DFT results

With r2SCAN+rVV10, we obtain for the reaction Ru(chd)(CO)3 → Ru(CO)3* + chd* (Ru(chd)(CO)3 = tricarbonyl(1,3-cyclohexadiene)ruthenium) at a full inhibitor layer of pyridine (bound by pyridine → C5H4N* + ½ H2; 4.7 per nm²) on bare Cu(111) (1.48 nm² cell) (remark: not checked against measurements; a surface atom is drawn up, over an unknown barrier; from a constrained structure, not a true saddle) a transition-state energy referenced to the reactants at infinite separation of 3.25 eV, an energy barrier with respect to the adsorbed state of 3.70 eV and a ΔE_TS = E_TS(with inhibitor) − E_TS(without inhibitor), best site on each surface of 4.33 eV.

With r2SCAN+rVV10, we obtain for the reaction [C2H3O2]* + MoCl5 → Cl* + [C2H3O2]MoCl4 at a full inhibitor layer of acetic acid (bound by AcOH + OH* → C2H3O2* + H2O; 3.4 per nm²), less one molecule per cell, on amorphous WO3 with 4.1 × 10¹⁴ OH/cm² (model of W native oxide) (slab cell with a surface area of 1.46 nm²) (remark: not checked against measurements; from a constrained structure, not a true saddle; one patch of a glass that a learned potential made) a transition-state energy referenced to the reactants at infinite separation of 0.18 eV and an energy barrier with respect to the adsorbed state of 1.27 eV.

Calculations on the reaction [C6H6N]* + GaMe3 → Me* + [C6H6N]GaMe2 (GaMe3 = trimethylgallium) at a full inhibitor layer of aniline (bound by aniline + OH* → C6H6N* + H2O; 4.2 per nm²) on amorphous HfO2 with 6.7 OH/nm² (slab cell with a surface area of 1.19 nm²) with r2SCAN+rVV10 (remark: not checked against measurements; from a constrained structure, not a true saddle; one patch of a glass that a learned potential made) yield a transition-state energy referenced to the reactants at infinite separation of 1.15 eV and an energy barrier with respect to the adsorbed state of 1.72 eV.

With r2SCAN+rVV10, we obtain for the reaction O-H* + MoO2Cl2 → O-MoO2Cl* + HCl at a full inhibitor layer of acetylacetone (enol) (bound by Hacac + OH* → C5H7O2* + H2O; 2.8 per nm²), less one molecule per cell, on wurtzite CoO(0001) with 5.7 bridging OH per nm² (a model of cobalt's native oxide) (1.40 nm² cell) (remark: not checked against measurements; from a constrained structure, not a true saddle; other bonds change too; the true top may be higher) a transition-state energy referenced to the reactants at infinite separation of -2.09 eV and a ΔE_TS = E_TS(with inhibitor) − E_TS(without inhibitor), best site on each surface of -0.45 eV.

Calculations on the reaction Mo(PhEt)2 → Mo(PhEt)* + PhEt (Mo(PhEt)2 = bis(ethylbenzene)molybdenum) on AlN(0001) with 3/4 ML NH2 and 1/4 ML NH3 on the top-layer Al atoms (slab cell with a surface area of 1.00 nm²) with HSE06-D3(BJ)//r2SCAN+rVV10 (remark: r2SCAN+rVV10 missed its lab check on barriers; a higher saddle may lie on the way; a lower path may exist; a structure isn't fully relaxed; an unconfirmed saddle; the polar slab has an unscreened field) yield a transition-state energy referenced to the reactants at infinite separation of 1.17 eV.

Calculations on the reaction [C6H5N]H* + Rh(acac)3 → [C6H5N]Rh(acac)2* + Hacac (Rh(acac)3 = tris(acetylacetonato)rhodium) at a full inhibitor layer of aniline (bound by aniline → C6H6N* + ½ H2; 1.9 per nm²) on clean Ru(0001) (slab cell with a surface area of 1.57 nm²) with r2SCAN+rVV10 (remark: not checked against measurements; the top may be a constrained point on the way into the layer) yield a transition-state energy referenced to the reactants at infinite separation of 0.49 eV and an energy barrier with respect to the adsorbed state of 1.51 eV.

Calculations on the reaction Si-H* + MoCl5 → Si-Cl* + MoHCl4 at a full inhibitor layer of (dimethylamino)trimethylsilane (bound by SiMe3(NMe2) + H* → SiC3H9* + C2H7N; 3.4 per nm²) on silicon (100)-(2×1) surface in which every dimer carries one OH group and one hydrogen atom (OH always on the same side of the row) (slab cell with a surface area of 1.18 nm²) with rev-vdW-DF2//r2SCAN+rVV10 (remark: not checked against measurements; from a constrained structure, not a true saddle) yield a transition-state energy referenced to the reactants at infinite separation of 3.30 eV, an energy barrier with respect to the adsorbed state of 3.91 eV and a ΔE_TS = E_TS(with inhibitor) − E_TS(without inhibitor), best site on each surface of 3.56 eV.

Calculations on the reaction O-[C5H10F3Si]* + MoO2Cl2 → O-MoO2Cl* + [C5H10F3Si]Cl at a full inhibitor layer of (dimethylamino)dimethyl(3,3,3-trifluoropropyl)silane (bound by SiMe2(C2H4CF3)(NMe2) + H* → SiC5H10F3* + C2H7N; 1.8 per nm²), less one molecule per cell, on amorphous Al2O3 with 7.2 OH per nm² (1.11 nm² cell) with ωB97M-V//r2SCAN+rVV10 (remark: not checked against measurements; one patch of a glass that a learned potential made; the slab has a lower form) yield a transition-state energy referenced to the reactants at infinite separation of 0.15 eV, an energy barrier with respect to the adsorbed state of 1.60 eV, a reaction energy before product desorption, relative to the separated reactants of -1.00 eV and a reaction energy including product desorption, relative to the separated reactants of -0.35 eV.

Calculations on the reaction HfCp(NMe2)3 → Hf(C5H5)(NMe2)2* + NMe2* (HfCp(NMe2)3 = (cyclopentadienyl)tris(dimethylamido)hafnium) at a full inhibitor layer of butyltrihydroxysilane (bound by Si(nBu)(OH)3 → SiC4H11O3* + ½ H2; 5.4 per nm²), less one molecule per cell, on clean W(110) (slab cell with a surface area of 1.48 nm²) with optB88-vdW//r2SCAN+rVV10 (remark: not checked against measurements; from a constrained structure, not a true saddle; the reference layer relaxed to a lower form) yield a transition-state energy referenced to the reactants at infinite separation of 8.22 eV, an energy barrier with respect to the adsorbed state of 9.20 eV and a ΔE_TS = E_TS(with inhibitor) − E_TS(without inhibitor), best site on each surface of 10.46 eV.

With r2SCAN+rVV10, we obtain for the reaction Zr(NMe2)4 → Zr(NMe2)4* (between the inhibitors; Zr(NMe2)4 = tetrakis(dimethylamido)zirconium) at a full inhibitor layer of butanethiol (bound by BuSH + OH* → C4H9S* + H2O; 3.0 per nm²), less one molecule per cell, on hydroxylated monoclinic ZrO2(-111) with 4.5 bridging OH nm⁻² (slab cell with a surface area of 1.33 nm²) (remark: not checked against measurements; a lower path may exist; the top may be a constrained point on the way into the layer) a transition-state energy referenced to the reactants at infinite separation of -0.85 eV and an energy barrier with respect to the adsorbed state of 0.74 eV.

Calculations on the reaction [C4H9S]* + Ru(EtCp)2 → EtCp* + [C4H9S]Ru(EtCp) (Ru(EtCp)2 = bis(ethylcyclopentadienyl)ruthenium) at a full inhibitor layer of butanethiol (bound by BuSH → C4H9S* + ½ H2; 7.0 per nm²) on clean Rh(111) (slab cell with a surface area of 0.99 nm²) with rev-vdW-DF2//r2SCAN+rVV10 (remark: not checked against measurements; a structure isn't fully relaxed; a surface atom is drawn up, over an unknown barrier; an inhibitor lifts off the surface, over an unknown barrier; from a constrained structure, not a true saddle; its electronic state is in doubt; r2SCAN+rVV10's magnetism here may be an artefact) yield a transition-state energy referenced to the reactants at infinite separation of 4.52 eV and an energy barrier with respect to the adsorbed state of 5.05 eV.

With rev-vdW-DF2//r2SCAN+rVV10, we obtain for the reaction Ru(EtCp)2 → C14H17Ru* + H* (by C-H scission; Ru(EtCp)2 = bis(ethylcyclopentadienyl)ruthenium) on clean Ta(110) (slab cell with a surface area of 1.23 nm²) (remark: r2SCAN+rVV10 missed its lab check on barriers) a transition-state energy referenced to the reactants at infinite separation of -2.93 eV.

With rev-vdW-DF2//r2SCAN+rVV10, we obtain for the reaction Ru(dmbd)(CO)3 → Ru(dmbd)(CO)2* + CO (Ru(dmbd)(CO)3 = tricarbonyl(2,3-dimethylbutadiene)ruthenium) on ZnO(0001) (wurtzite, hydroxylated, bridging OH 5.6/nm²) (slab cell with a surface area of 1.08 nm²) (remark: r2SCAN+rVV10 missed its lab check on barriers; the polar slab has an unscreened field) a transition-state energy referenced to the reactants at infinite separation of 0.73 eV.

With ωB97M-V//r2SCAN+rVV10, we obtain for the reaction Si-H* + Mo(PhEt)2 → Si-Mo(PhEt)(PhEt·H)* (Mo(PhEt)2 = bis(ethylbenzene)molybdenum) on fully H-covered 4H-SiC(0001) with one adatom on each top Si site (slab cell with a surface area of 0.98 nm²) (remark: r2SCAN+rVV10 missed its lab check on barriers; a higher saddle may lie on the way; a lower path may exist; a structure isn't fully relaxed; crowded by its periodic images; on the hexagonally stacked one of this polytype's two terraces; other bonds change too) a transition-state energy referenced to the reactants at infinite separation of 2.42 eV.

Calculations on the reaction RuCpEt(CO)2 → Ru(C5H5)Et(CO)* + CO (RuCpEt(CO)2 = dicarbonyl(cyclopentadienyl)(ethyl)ruthenium) at a full inhibitor layer of acetic acid (bound by AcOH + OH* → C2H3O2* + H2O; 3.4 per nm²), less one molecule per cell, on amorphous SiO2 with 4.1 OH/nm² (slab cell with a surface area of 1.45 nm²) with optB88-vdW//r2SCAN+rVV10 (remark: not checked against measurements; an unconfirmed saddle; one patch of a glass that a learned potential made; the slab has a lower form) yield a transition-state energy referenced to the reactants at infinite separation of 1.29 eV, an energy barrier with respect to the adsorbed state of 2.20 eV and a ΔE_TS = E_TS(with inhibitor) − E_TS(without inhibitor), best site on each surface of 0.27 eV.

Calculations on the reaction O-H* + Ru(EtCp)2 → O-Ru(EtCp)* + EtCpH (Ru(EtCp)2 = bis(ethylcyclopentadienyl)ruthenium) at a full inhibitor layer of butanethiol (bound by BuSH + OH* → C4H9S* + H2O; 3.8 per nm²), less one molecule per cell, on disordered RuO2 layer on Ru(0001), with 3.8 OH per nm² (a model of ruthenium's native oxide) (1.57 nm² cell) with r2SCAN+rVV10 (remark: not checked against measurements; a spectator ligand has slipped on or left its metal; an unconfirmed saddle; its electronic state is in doubt; one patch of a glass that a learned potential made; the reference layer relaxed to a lower form) yield a transition-state energy referenced to the reactants at infinite separation of 2.83 eV and a ΔE_TS = E_TS(with inhibitor) − E_TS(without inhibitor), best site on each surface of 2.55 eV.